Calculated properties

intermetallic NbTaCo₃Ag (space group #160)
functional: DFT-HSE06
formation energy: 0.6 eV per atom

Y2C3N6 (space group C2/m)
functional: optB88-vdW
remark: doubtful: it includes the strain energy of another functional's geometry
formation energy: -1.0 eV per atom